Calculated properties

With r²SCAN+DMFT at 600 K with no U on the anions, paramagnetic, at long wavelengths, we obtain for Ni3MnO6 (space group R3) (double counting: following, bands: r2scan, kelvin: 600, wavelength: 633) a n(ω→0) from DMFT of 3.64.
With r²SCAN+DMFT at 600 K with no U on the anions, paramagnetic, at long wavelengths, we obtain for Ni5MnTi2O12 (space group R3) (double counting: following, bands: r2scan, kelvin: 600, wavelength: 633) a n(ω→0) from DMFT of 2.73.
Measurements on Cr2O3 (R-3c) find a refractive index of 2.551 (at 589 nm, 298 K). Calculations on chromium sesquioxide (Cr2O3) (space group R-3c) (double counting: fixed, bands: r2scan, kelvin: 600, wavelength: 633) with r²SCAN+DMFT at 600 K with no U on the anions and a fixed double counting, paramagnetic, at long wavelengths yield a n(ω→0) from DMFT of 2.88.
With r²SCAN+DMFT at 600 K with no U on the anions, paramagnetic, at long wavelengths, we obtain for Nb2V4O9 (space group P3c1) (double counting: following, bands: r2scan, kelvin: 600, wavelength: 633) a n(ω→0) from DMFT of 2.48.
With r²SCAN+DMFT at 600 K with no U on the anions, paramagnetic, at long wavelengths, we obtain for MnCrVO6 (space group P-1) a n(ω→0) from DMFT of 2.39.
Calculations on La2NiO4 (space group P4_2/ncm) (double counting: following, bands: r2scan, kelvin: 600, wavelength: 633) with r²SCAN+DMFT at 600 K with no U on the anions, paramagnetic, at long wavelengths yield a n(ω→0) from DMFT of 2.19.
With r²SCAN+DMFT at 600 K with no U on the anions, paramagnetic, at long wavelengths, we obtain for Y2VO5 (space group C2/c) a n(ω→0) from DMFT of 2.12.
With r²SCAN+DMFT at 600 K with no U on the anions, paramagnetic, at long wavelengths, we obtain for AcMoO3 (space group Pnma) (double counting: following, bands: r2scan, kelvin: 600, wavelength: 633) a n(ω→0) from DMFT of 2.68.